Simulation summary

## BaSrAgB2S6 (Cm, #8)
DFT (r2SCAN) results
remark: doubtful: the cell and its end members may not have kept one structure
formation energy referenced to the C2/m phases of Ba2AgB2S6 and Sr2AgB2S6: 2.280 meV per atom